r2SCAN+rVV10 gives C6H8Ag5N3O11S2 in C2/m, No. 12 a nearest-neighbour bond length d(Ag–N) of 2.10 Å and a nearest-neighbour bond length d(Ag–O) of 2.31 Å.